Calculated properties

r2SCAN+rVV10 run on bare Ru(0001) surface, surface Ru atom (bonded to 9 Ru, and to N of the adsorbate; 0.2 Å above the adsorbate-free surface's top heavy atom) beside intact adsorbed Hf(NEt2)4, adsorbed at an areal density of 0.63/nm² finished: shortest bond length Ru-Ru = 2.66 Å, longest bond length Ru-Ru = 2.86 Å, bond length Ru-N (to the adsorbate) = 2.26 Å